{"compound": "IrNiSe4", "space_group": "C2/m", "system": "Te substituting for Se (next to 2 Ir and 1 Ni), 1 in 24", "method": "HSE06+D3(BJ)", "near-Fermi-level density of states (DOS, window half-width ≈ 0.4 eV) [states/eV per atom]": 0.255}
{"compound": "HfZrTiTe6", "space_group": "Cm", "method": "r²SCAN+D3(BJ)", "near-Fermi-level density of states (DOS, window half-width ≈ 0.4 eV) [states/eV per atom]": 0.341}